Compound, Symmetry, Case, Functional, Remark, Result
beta-KrF2, P42/mnm, at 3 GPa, r2SCAN+D3(BJ), -, orientationally averaged effective hole mass (harmonic average) 1.714 mₑ
Mn2IrRh2PtAl2, P-4m2, -, LDA, -, DOS within ~0.2 eV of EF 0.326 states/eV per atom; spin polarisation near the Fermi level 41.49 %; highest spin magnetic moment among all atomic sites 3.630 Bohr magnetons
Ti6RuTeSe, P-62m, -, PET-OMat-S (machine-learned potential), -, G_VRH 48.44 GPa; E_Hill 128.3 GPa; max. Γ phonon freq. (computed cell) 306.9 cm⁻¹; configurational energy (P-6 ordering taken as zero) 6.872 meV/atom; ν (Hill average) 0.324; longitudinal sound velocity vl (polycrystalline) 5.399 km/s
LuCo2Ni, P4/mmm, -, WC, -, calculated E_gap 0.00 eV
NbAl5, R32, -, HSEsol, -, calculated E_gap 0.00 eV
MoPb2S4Se2, P-3m1, -, r2SCAN+rVV10, -, atomic volume 23.7 Å^3/atom
BaPdSn2, Cmcm, -, vdW-DF-cx, doubtful: it includes the strain energy of another functional's geometry, formation energy per atom -0.76 eV per atom
Mg2SnSiN4, I-4, -3% biaxial strain in the (001) plane, PBEsol, without LO-TO splitting, ω_max(Γ) 784 cm⁻¹